Q: What does GFN1-xTB (tight binding) give for SnC3Si20 (P3m1) (remark: doubtful: the cell and its end members may not have kept one structure)?
A: The energy of mixing from SnSi5 and CSi5 in the P3m1 structure is -32.08 meV/atom.